Within DFT-r2SCAN, Ti2NbFe3 (No. 123) is found to have a nearest-neighbour Ti–Fe distance of 2.61 Å and a nearest-neighbour Nb–Fe distance of 2.64 Å.